Simulation summary

α-elemental tin, Cr_{Sn}, sublattice concentration 1/32 | r2SCAN+rVV10 | density of states N(E) averaged over approximately E_F ± 0.4 eV: 0.182 states/eV per atom | largest local spin magnetic moment μ_spin: 3.690 μ_B
MoFeCo₃ (space group #1) | r2SCAN | density of states N(E) averaged over approximately E_F ± 0.4 eV: 0.845 states/eV per atom | spin polarization near the Fermi level: -38.53 % | G_VRH: 57.15 GPa | VRH Young's modulus: 156.5 GPa | largest local spin magnetic moment μ_spin: 2.864 μ_B | VRH Poisson's ratio: 0.370
LuPdSn (space group #157), Hf_{Lu}, sublattice concentration 1/9 | r2SCAN+D3(BJ)+SOC | density of states N(E) averaged over approximately E_F ± 0.4 eV: 0.335 states/eV per atom
Heusler FeCo₂Ge (space group #225), Zn_{Ge}, sublattice concentration 1/8 | r2SCAN | density of states N(E) averaged over approximately E_F ± 0.4 eV: 0.203 states/eV per atom | spin polarization near the Fermi level: 57.72 % | net magnetic moment of the simulation cell (spin only): 46 μ_B | largest local spin magnetic moment μ_spin: 3.092 μ_B
YAg₅Al₇ (space group #5), Ge_{Al} (next to 6 Ag, 7 Al and 1 Y), sublattice concentration 1/14 | PBEsol | density of states N(E) averaged over approximately E_F ± 0.4 eV: 0.254 states/eV per atom
Zr₄PtGa (space group #97), Ta_{Zr}, sublattice concentration 1/16 | HSE06 (remark: doubtful: the cells may differ in a second way, such as a distortion that only some of them made, so their differences needn't come from the stated change) | density of states N(E) averaged over approximately E_F ± 0.4 eV: 0.768 states/eV per atom
alpha-TiAu, As_{Au}, sublattice concentration 1/16 | PBEsol | density of states N(E) averaged over approximately E_F ± 0.4 eV: 0.604 states/eV per atom
HfTa3C4 (space group Cmmm), neutral O interstitial, 32-atom cell | PBEsol | density of states N(E) averaged over approximately E_F ± 0.4 eV: 0.275 states/eV per atom